{"compound": "trigonal Bi₄S₇Sn", "space_group": "P3̄m1", "method": "vdW-DF-cx", "direction-averaged hole mass m_h (harmonic mean) [m_e]": 0.229}
{"compound": "monoclinic ordered Sn₀.₅Ge₀.₅Si₂N₄", "space_group": "Pm", "system": "+1% [100] uniaxial strain", "method": "DFT (PBEsol)", "remark": "doubtful", "direction-averaged hole mass m_h (harmonic mean) [m_e]": 1.401}
{"compound": "InSbF6", "space_group": "C2/m", "method": "DFT (PBEsol)", "remark": "doubtful", "direction-averaged hole mass m_h (harmonic mean) [m_e]": 1.204}
{"compound": "rhombohedral In₃O₇V", "space_group": "R3m", "method": "r2SCAN meta-GGA", "direction-averaged hole mass m_h (harmonic mean) [m_e]": 2.452}
{"compound": "rhombohedral BaIn₂O₄", "space_group": "R3̄m", "method": "DFT-LDA", "remark": "doubtful", "direction-averaged hole mass m_h (harmonic mean) [m_e]": 2.573}
{"compound": "monoclinic ordered Ba₀.₅Sr₀.₅SbO₃", "space_group": "Cm", "method": "r2SCAN meta-GGA", "remark": "doubtful", "direction-averaged hole mass m_h (harmonic mean) [m_e]": 0.727}
{"compound": "monoclinic O₈SiY₄", "space_group": "C2/m", "system": "P = 3 GPa", "method": "r2SCAN meta-GGA", "remark": "doubtful: two programs disagree under PBEsol", "direction-averaged hole mass m_h (harmonic mean) [m_e]": 4.057}
{"compound": "trigonal ordered SrCd₀.₅Zn₀.₅OS", "space_group": "P3m1", "method": "DFT (PBEsol)", "direction-averaged hole mass m_h (harmonic mean) [m_e]": 0.553, "G_H [GPa]": 28.83, "VRH-averaged elastic modulus E [GPa]": 75.60, "elastic stiffness constant C11 [GPa]": 111.8, "elastic stiffness constant C12 [GPa]": 52.53}
{"compound": "rhombohedral LiO₆Ti₂Y", "space_group": "R3", "method": "DFT (PBEsol)", "remark": "doubtful", "direction-averaged hole mass m_h (harmonic mean) [m_e]": 6.502}
{"compound": "rhombohedral ordered AlSb₀.₅As₀.₅", "space_group": "R3̄m", "method": "r2SCAN meta-GGA", "remark": "doubtful: the gap is so narrow that the bands may be inverted", "direction-averaged hole mass m_h (harmonic mean) [m_e]": 0.214}
{"compound": "tetragonal BaCuPSe₄", "space_group": "I4̄", "method": "LAK", "direction-averaged hole mass m_h (harmonic mean) [m_e]": 0.872}
{"compound": "orthorhombic In₂N₆Sc₃Y", "space_group": "Amm2", "system": "under biaxial strain of -3.6% in the (001) plane, other dimensions fixed", "method": "AM05", "direction-averaged hole mass m_h (harmonic mean) [m_e]": 0.493}
{"compound": "Cs2NbO3F", "space_group": "I4mm", "system": "on the lattice of Rb2NbO3F", "method": "r2SCAN meta-GGA", "direction-averaged hole mass m_h (harmonic mean) [m_e]": 1.626}
{"compound": "GaAlAs2", "space_group": "P3m1", "method": "r²SCAN+SOC", "direction-averaged hole mass m_h (harmonic mean) [m_e]": 0.208}
{"compound": "orthorhombic ordered K₀.₅Na₀.₅NbO₃", "space_group": "Pmm2", "method": "DFT (PBEsol)", "remark": "doubtful", "direction-averaged hole mass m_h (harmonic mean) [m_e]": 1.579}
{"compound": "cubic H₆LaNaRu", "space_group": "F4̄3m", "method": "SCAN+rVV10", "direction-averaged hole mass m_h (harmonic mean) [m_e]": 3.042}